First-principles data

## SrPd$_{2}$Bi$_{2}$ (P-1), Sb dopant on a Bi site (SbBi) (5-fold site), 1 in 12
DFT (r2SCAN) results
substitution energy E$_{sub}$: -0.6 eV

## AlSb (F-43m), Pb substituting for Al, 1 in 27
AM05 results
remark: doubtful: it includes the strain energy of another functional's geometry
substitution energy E$_{sub}$: 1.1 eV